Computed values

HSE06 predicts that S on a lattice site neighboring Si on a lattice site in cubic diamond (carbon) (charge -1, spin 1/2, about Cs symmetry, nucleus: C with 4 C at 1.53 to 1.59 Å, 4.55 Å from the atom with the most spin) has a smallest-magnitude principal value of the ¹³C hyperfine tensor of 53.8 MHz, a middle principal component of the carbon-13 HFC tensor (ordered by magnitude) of 54.5 MHz, a ¹³C hyperfine tensor eigenvalue with the largest absolute value of 55.0 MHz and a core spin-polarisation contribution to the ¹³C Fermi contact term of 1.37 MHz.